{"formula": "alpha-quartz silicon dioxide", "case": "+2.25% biaxial strain in the (0001) plane, other dimensions held", "xc": "PBEsol", "lowest zone-center optical phonon frequency (negative if imaginary) [cm-1]": 104.7}
{"formula": "rhombohedral InGaSeTe", "sg": "#160", "xc": "PBE+D3(BJ)", "lowest zone-center optical phonon frequency (negative if imaginary) [cm-1]": 43.05}
{"formula": "orthorhombic ScNbSn2", "sg": "#31", "xc": "PET-OMat-S (machine-learned potential)", "lowest zone-center optical phonon frequency (negative if imaginary) [cm-1]": 59.60}
{"formula": "orthorhombic ordered Ga0.5Al0.5P", "sg": "#26", "case": "-1.2% uniaxial strain along [001]", "xc": "PBEsol", "lowest zone-center optical phonon frequency (negative if imaginary) [cm-1]": 72.06, "relative permittivity εr (electronic contribution, averaged over directions)": 9.394, "polarization-averaged long-wavelength refractive index": 3.065}
{"formula": "trigonal ordered AlP0.5As0.5", "sg": "#156", "case": "-1% biaxial strain in the (0001) plane", "xc": "r²SCAN", "lowest zone-center optical phonon frequency (negative if imaginary) [cm-1]": 52.06, "relative permittivity εr (electronic contribution, averaged over directions)": 7.732, "polarization-averaged long-wavelength refractive index": 2.781, "ne − no": 0.017}
{"formula": "trigonal magnesium germanium nitride (MgGeN2)", "sg": "#156", "xc": "MACE-MPA-0+D3(BJ) (machine-learned potential)", "lowest zone-center optical phonon frequency (negative if imaginary) [cm-1]": 146.2}
{"formula": "SnSb2Te4", "case": "atomically thin sheet", "xc": "PET-OMAD-S (machine-learned potential)", "lowest zone-center optical phonon frequency (negative if imaginary) [cm-1]": 30.65}
{"formula": "wurtzite ZnO", "sg": "P63mc", "xc": "LDA", "lowest zone-center optical phonon frequency (negative if imaginary) [cm-1]": 94.64}
{"formula": "Sc2O3", "sg": "Ia-3", "case": "on the lattice of Lu2O3", "xc": "PBEsol", "lowest zone-center optical phonon frequency (negative if imaginary) [cm-1]": 98.75}
{"formula": "monoclinic nickel diphosphide", "case": "-1.6% biaxial strain in the (100) plane", "xc": "MACE-MPA-0+D3(BJ) (machine-learned potential)", "lowest zone-center optical phonon frequency (negative if imaginary) [cm-1]": 167.4}
{"formula": "orthorhombic HgCd2SeTe2", "sg": "#44", "xc": "Stillinger-Weber (force field)", "lowest zone-center optical phonon frequency (negative if imaginary) [cm-1]": 54.88}
{"formula": "tetragonal titanium(IV) fluoride (TiF4)", "sg": "#139", "xc": "PBE+D3(BJ)", "remark": "doubtful", "lowest zone-center optical phonon frequency (negative if imaginary) [cm-1]": -122.2}
{"formula": "Be2HgZn3S6", "sg": "P3m1", "xc": "MACE-MPA-0+D3(BJ) (machine-learned potential)", "lowest zone-center optical phonon frequency (negative if imaginary) [cm-1]": 20.48}
{"formula": "Mg3SeTe2", "sg": "P-6m2", "xc": "MACE-MPA-0 (machine-learned potential)", "lowest zone-center optical phonon frequency (negative if imaginary) [cm-1]": 15.63}
{"formula": "rhombohedral CuScTe2", "sg": "#166", "xc": "PET-OMAD-S (machine-learned potential)", "lowest zone-center optical phonon frequency (negative if imaginary) [cm-1]": 15.75}
{"formula": "cubic Sr2AlSbO6", "sg": "#225", "case": "+1.5% uniaxial strain along [110]", "xc": "PBE", "lowest zone-center optical phonon frequency (negative if imaginary) [cm-1]": -100.3, "relative permittivity εr (electronic contribution, averaged over directions)": 4.021, "polarization-averaged long-wavelength refractive index": 2.005}
{"formula": "tetragonal ordered Ge0.25Si0.75", "sg": "#115", "case": "+1.5% biaxial strain in the (100) plane", "xc": "PBE", "lowest zone-center optical phonon frequency (negative if imaginary) [cm-1]": 126.3}
{"formula": "CdCl2", "sg": "R-3m", "case": "+4.5% shear strain between [0001] and [1-100]", "xc": "LDA", "lowest zone-center optical phonon frequency (negative if imaginary) [cm-1]": 134.0}
{"formula": "tetragonal ordered Sn0.25Si0.25Ge0.5", "sg": "#115", "case": "-1% uniaxial strain along [100]", "xc": "PBE", "lowest zone-center optical phonon frequency (negative if imaginary) [cm-1]": 67.46}
{"formula": "cubic potassium hexahydridoplatinate(IV) (K2PtH6)", "sg": "#225", "xc": "PBEsol", "lowest zone-center optical phonon frequency (negative if imaginary) [cm-1]": 113.2, "relative permittivity εr (electronic contribution, averaged over directions)": 2.896, "polarization-averaged long-wavelength refractive index": 1.702, "ne − no": 0.000}
{"formula": "orthorhombic ordered Sn0.25Ge0.75O2", "sg": "#65", "xc": "PBE", "lowest zone-center optical phonon frequency (negative if imaginary) [cm-1]": 133.1}
{"formula": "H2FeO2", "case": "atomically thin sheet, +1% biaxial strain in its plane", "xc": "WC", "lowest zone-center optical phonon frequency (negative if imaginary) [cm-1]": 244.5}
{"formula": "In3AlP2As2", "sg": "Pmm2", "xc": "PBEsol", "lowest zone-center optical phonon frequency (negative if imaginary) [cm-1]": 52.09}
{"formula": "orthorhombic WMo2", "sg": "#69", "case": "-1.5% biaxial strain in the (001) plane", "xc": "PBE", "lowest zone-center optical phonon frequency (negative if imaginary) [cm-1]": 125.8}